DFT results

BaMn2PAs (I4mm) was studied in PBEsol, where its elastic tensor component C13 equals 64.12 GPa, its elastic tensor component C33 equals 116.0 GPa, its elastic tensor component C44 equals 54.95 GPa, its largest local spin magnetic moment μ_spin equals 1.558 μ_B, its Poisson's ratio (Voigt–Reuss–Hill average) equals 0.267 and its polycrystalline longitudinal sound velocity equals 4.908 km/s.